First-principles data

1. Mg3Zn2O5 [R-3m], at 2 GPa: LDA hole eff. mass (directional harmonic avg.) 1.159 m₀
2. Mo2CeCSi2 [P4/mmm, no. 123], +1.5% biaxial strain in the (110) plane: PBEsol average volume per atom 15.7 Å³ per atom